Compound & Space group & System & Method & Remark & Result \\
\hline
hydroxyl-terminated wurtzite ZnO(0001) with bridging OH at a surface density of 5.6 nm⁻² & - & surface Zn atom (bonded to 3 O, and to N of the adsorbate; 1.2 Å below the adsorbate-free surface's top heavy atom) beside intact adsorbed SiMe3(NMe2), coverage 0.92 per nm² & HSE06 ΔSCF on r²SCAN+rVV10 geometries & its lab check passed, but had no case like this; the slab has an unscreened polarization field; the slab's own field lowers the top's lines by roughly 0.2 eV against the substrate's; its calibration, in a metal, may not carry over; a bond of the surface opens & Zn 2p3/2 BE (vs. E$_{vac}$ of the adsorbate-free surface, one-point calibration to experiment) 1024.88 eV \\
amorphous oxide with a metal composition of In:Ga:Zn = 1:1:2 & - & O atom (bonded to 1 In, 1 Ga and 1 Zn; to 1 In, 1 Ga and 2 Zn without the defect; 3.46 Å from the defect) at an O vacancy (charge +2; the missing O was bonded to 1 In and 2 Ga; nearest metals Ga at 1.8 Å, In at 2.4 Å, Ga at 2.7 Å, Ga at 3.2 Å and In at 3.6 Å) & DFT-r2SCAN & not checked against measurements; a learned potential made the glass; without the cell's charged background, about 0.2 eV higher per unit of positive charge; with the core hole its sign may differ & O 1s binding energy shift without final-state effects, relative to the O average in the defect-free film 0.06 eV; initial-state chemical shift of the O 1s XPS binding energy from the same atom's defect-free value -0.12 eV \\
gas-phase dissociation SiMe3(hfac) → SiMe2(hfac) + CH3 & - & hfac: hexafluoroacetylacetonato & r²SCAN-D4//ωB97X-D3(BJ) & not checked against measurements & 0 K bond dissociation energy 1.19 eV \\
a 5-atom Nb cluster on monolayer 1T-HfS2 & - & lowest form found, unreacted with the surface & r²SCAN+rVV10 & this method missed its lab check & energy per atom to break the cluster up completely into isolated adatoms on the surface 0.36 eV; energy per atom above the bulk-metal reference 1.94 eV; average binding energy per atom of the supported cluster, free-atom reference (positive = bound) 4.82 eV \\
gaseous Si(OMe)3(StBu) & - & name: (tert-butanethiolato)trimethoxysilane & binary-encounter-Bethe (BEB) theory on G0W0 levels//ωB97X-D3(BJ) & this method missed its lab check & peak total electron-impact ionisation cross-section 32.8 Å² \\
rutile (titania) & - & point defect Ag$_{Ti}$, charge -2, spin 1/2, about C2h symmetry, nucleus: Ti with 6 O at 1.81 to 2.03 Å, 2.95 Å from the atom with the most spin, mean of 2 alike & DFT-HSE06 & - & atomic spin population (Voronoi partitioning) -0.007 electrons; N$_d$↑ − N$_d$↓ in the atom's PAW sphere -0.007 electrons \\
GaAlAs$_2$:S (P-4m2, [S] = 3.4×10²⁰ cm⁻³, 1.56% of As sites) & - & ordered alloy, periodic array of neutral dopants, at the undoped r2SCAN lattice, no spin-orbit coupling & DFT-r2SCAN & the same calculation in HSE06 missed its lab check & ΔE$_{BM}$ (pristine host, rigid-band model, equal electron density) 0.312 eV; optical mass for the same number of electrons added to the frozen bands of the undoped host 0.277 m_0; unscreened plasma frequency ħω_p (rigid-band model of the undoped host, same electron density) 1.31 eV \\
Zn-doped polar orthorhombic ZrO$_2$ (Pca2₁) with Zn on 3.12% of cation sites and charge-compensating vacancies on 1.56% of O sites & - & (111) film at -2% biaxial strain, one quasi-random Zr31ZnO63 cell, uniform polarization reversal through the tetragonal structure & r²SCAN+rVV10 & - & average relative displacement of anions and cations on polarization reversal 0.556 angstrom; average dynamical charge per anion along the switching path -1.98 e \\
a-InGaZnO$_4$ (cooling rate 270 K/ps) & - & O atom (bonded to 1 In, 1 Ga and 2 Zn; 2.60 Å from the defect) at an O vacancy holding one H (charge -1; as H on metal; the missing O was bonded to 1 In, 1 Ga and 2 Zn; nearest metals Ga at 1.7 Å, Zn at 1.9 Å, In at 2.1 Å, Zn at 2.2 Å and Zn at 3.4 Å) & HSE06 on r²SCAN geometries & such values missed their lab check; a learned potential made the glass; metals trap two of the electrons, and in HSE06 such forms are almost never as stable as charge +1 & NQCC C_Q for ¹⁷O 2.51 MHz \\
beta-trisilicon tetranitride & - & point defect Tc$_{Si}$, charge 0, spin 1/2, about Cs symmetry, nucleus: Si with 4 N at 1.71 to 1.75 Å, 3.01 Å from the atom with the most spin, mean of 2 alike & DD-PBE0 on HSE06 geometries & the isotropic part lacks core polarization & isotropic ²⁹Si hyperfine parameter A$_{iso}$ 1.83 MHz; anisotropic ²⁹Si hyperfine constant b (A∥ = a + 2b) -0.68 MHz \\
polar orthorhombic (Pca21) Hf0.5Zr0.5O2 with Tb on 6.25% of the cation sites and compensating vacancies on 1.56% of the O sites & - & stress-free, one quasi-random Hf15Zr15Tb2O63 cell, uniform polarization reversal with oxygen crossing the cation planes, through Pbcm & r²SCAN+rVV10 & not checked against measurements & energy barrier for polarization reversal 143.6 meV per formula unit; energy of the switched state referenced to the as-built state, dopants staying on the same sites 3.9 meV per formula unit; P$_s$ along c (ΔP/2) 66.1 μC/cm² \\
N$_2$ adsorbate on a clean MgO(100) substrate & - & coverage 0.71 per nm², intact & ωB97M-V//r²SCAN+rVV10 & - & E$_{ads}$ (negative for stable adsorption) -0.17 eV \\
HfZrO4 & Pc & vacancy of O next to interstitial H, on the O site with 2 Hf + 1 Zr neighbours at a mean 2.11 Å, net spin 0 μB at charge +3 and 1 μB at charge +2 & DD-r²SCAN & one charge is never the lowest (negative U); the pair isn't bound at some charges; from an extrapolated curve; such barriers missed their lab check, and real ones can be far lower & classical electron-capture energy barrier from the crossing of the configuration-coordinate curves, initial charge +3 0.26 eV \\
amorphous Ga-Zn mixed oxide with a molar Ga-to-Zn ratio of 5:1 & - & O atom (bonded to 3 Ga; 3.38 Å from the defect) at an O vacancy holding two H (charge +2; as one H on metal and a hydroxyl; the missing O was bonded to 3 Ga; nearest metals Ga at 1.9 Å, Ga at 2.0 Å, Ga at 2.1 Å, Zn at 3.0 Å and Ga at 3.1 Å) & HSE06 on r²SCAN geometries & such values missed their lab check; a learned potential made the glass & NQCC C_Q for ¹⁷O 5.76 MHz \\
MoF$_5$ + SiCl$_3$ → MoF$_4$ + SiCl$_3$F reaction with all species adsorbed on Si-terminated Mo$_5$Si$_3$(110) & - & - & harmonic transition-state theory on rev-vdW-DF2 & this method missed its lab check on barriers; a much lower path may exist; further bonds break past the saddle & log10 of the site-normalized forward rate constant in s⁻¹ at unit coverages, 200 °C -3.1; log10 of the site-normalized forward rate constant in s⁻¹ at unit coverages, 300 °C -0.3; log10 of the site-normalized forward rate constant in s⁻¹ at unit coverages, 400 °C 1.7; log10 of the reverse rate constant in s⁻¹ at 300 °C, per site at unit coverages 3.2 \\
amorphous In-Zn mixed oxide with a molar In-to-Zn ratio of 1:5 & - & Zn atom (bonded to 3 O; 3.77 Å from the defect) at an O vacancy holding one H (charge +1; as H on metal; the missing O was bonded to 4 Zn; nearest metals Zn at 1.9 Å, Zn at 2.0 Å, Zn at 2.1 Å, Zn at 2.1 Å and Zn at 3.5 Å) & HSE06 on r²SCAN geometries & such values missed their lab check; a learned potential made the glass & C_Q(⁶⁷Zn) 51.9 MHz \\